Computed values

At the HSE06@PBE level, LuNbO₄ (P2/c, No. 13) shows a calculated bandgap of 5.4 eV. According to PBEsol, ordered Hf₀.₂₅Zr₀.₇₅Se₂ (R-3m, No. 166) has an average DOS within approximately ±0.4 eV of the Fermi level of 0.370 states/eV per atom. At the PBE level, ScYN2 (C2/m) (on the lattice of ScInN2) shows a mean distance to the closest neighbouring atom of 2.273 Å and an average nearest-neighbor distance at the 6-coordinate Y site of 2.342 Å. According to PET-OMat-S (machine-learned potential), Ge3Si3N8 (C2) (+3.6% uniaxial strain along [100]) has a V/N of 11 Å³/atom. According to r²SCAN+D3(BJ), In3Ga2AlP6 (Cm) has a V/N of 23 Å³/atom. At the MACE-MPA-0 (machine-learned potential) level, MnNiF₄ (Cmmm, No. 65) (+2.25% biaxial strain in the (100) plane) shows a V/N of 13 Å³/atom. According to PET-OMAD-S (machine-learned potential), B₃V₃N₈ (P-6, No. 174) has a softest optical mode frequency at q = 0 (negative if unstable) of 133.0 cm^-1. At the r2SCAN level, MgAl₂SnO₆ (R32, No. 155) (at 12 GPa) shows an average electron effective mass of 0.39 m_0. At the r2SCAN level, In₃Al₃N₅P (P3m1, No. 156) (+2.4% biaxial strain in the (0001) plane, other dimensions held) shows an average DOS within approximately ±0.4 eV of the Fermi level of 0.073 states/eV per atom and a mean in-plane normal stress in the tension-positive convention of 6.627 GPa. According to r2SCAN, YScGaN₃ (Imm2, No. 44) has a directionally averaged hole effective mass (harmonic mean) of 0.477 m_0. According to PBE, cubic SrVO₃ (-1.5% biaxial strain in the (110) plane) has a calculated bandgap of 0.0 eV. According to GLLB-SC, ordered GaP₀.₅As₀.₅ (P3m1, No. 156) (+1.5% biaxial strain in the (0001) plane) has an average electron effective mass of 0.13 m_0.